PBEsol0 predicts that Li2MgGeTe4 (space group I-4) has a calculated band gap of 2.58 eV. HSE06 hybrid DFT gives Al₂Co₃V (space group P4/mmm, #123) (-2.4% uniaxial strain along [001]) a calculated band gap of 0.00 eV. HISS predicts that Al₆Cu₂Pt₃Ru (space group I4mm, #107) has a calculated band gap of 0.00 eV. WC predicts that AuBr₂Cs₃ (space group I4/mmm, #139) (on the lattice of Cs3AuI2) has a calculated band gap of 2.99 eV. r2SCAN+SOC gives LiAg3ZrSe4 (space group P-43m) a calculated band gap of 1.66 eV. v2-sregTM predicts that Hf2ZrS3Te3 (space group P3m1) has a calculated band gap of 0.00 eV. GLLB-SC gives BeCd₄MgSe₂Te₄ (space group C2, #5) (+1% uniaxial strain along [010]) a calculated band gap of 1.76 eV. HISS predicts that LuCuCd (space group P63/mmc) has a calculated band gap of 0.00 eV. vdW-DF3-opt1 predicts that Al₂Si (space group P4/nmm, #129) (on the lattice of Mg2Si) has a calculated band gap of 0.00 eV. HSE06 hybrid DFT gives NaLaLi2Cl6 (space group R3) a calculated band gap of 6.60 eV. GW (G0W0 from HSE06) gives Mg₃N₄SnSr (space group Cm, #8) (+2.25% biaxial strain in the (001) plane, other dimensions held) a calculated band gap of 2.32 eV. DFT-LDA gives PbPdTi₆ (space group Pm-3, #200) a calculated band gap of 0.00 eV. HSE06 hybrid DFT gives B₂HfZr₂ (space group C2/m, #12) a calculated band gap of 0.00 eV. HSE06 hybrid DFT gives Cu₄Ni (space group I4/m, #87) a calculated band gap of 0.00 eV. When Cu0.8Ni0.2 (alloy) is measured, the band gap is 0 eV (metallic, no gap). HSE06 hybrid DFT gives CdPb₂S₅Sn₂ (space group R-3m, #166) a calculated band gap of 0.63 eV. RS-DDH gives BrHIY (space group P6₃mc, #186) a calculated band gap of 4.58 eV. HSE06 hybrid DFT predicts that Pt₃Sn (space group P6₃/mmc, #194) (on the lattice of Ni3Sn) has a calculated band gap of 0.00 eV. HSE06 hybrid DFT gives CSi₆Sn (space group Pm, #6) (-0.75% biaxial strain in the (100) plane) a calculated band gap of 0.00 eV. HSE06 hybrid DFT gives Na2CuRhCl6 (space group R3) a calculated band gap of 2.85 eV. HSE06 hybrid DFT predicts that GaHf₄P (space group I422, #97) has a calculated band gap of 0.00 eV. HSE06 hybrid DFT gives Cu₂S₂Se₂SiZn (space group Fmm2, #42) (-3% biaxial strain in the (001) plane, other dimensions held) a calculated band gap of 2.27 eV. HSE06 hybrid DFT predicts that platinous sulfide (PtS) (space group P4₂/m, #84) has a calculated band gap of 1.24 eV. In experiments on PtS (P42/mmc), the optical gap is 0.8 eV (298 K). mBEEF predicts that CoKSe₂ (space group R3m, #160) has a calculated band gap of 1.14 eV. M06-2X gives Be₂Li₂PSb (space group P4mm, #99) a calculated band gap of 2.99 eV.